Computed values

crystal  case  functional  remark  thickness-mode electromechanical coupling coefficient kt² [%]
wurtzite GaN with P on 2.08% of the anion sites  stress-free, Ga48PN47 cell  GGA-PBEsol  not checked against measurements  1.3